{"formula": "HfNbC2", "sg": "P4/mmm", "case": "1 + 1 superlattice", "xc": "r2SCAN", "remark": "doubtful", "density of states within about 0.4 eV of the Fermi level [states/eV per atom]": 0.277}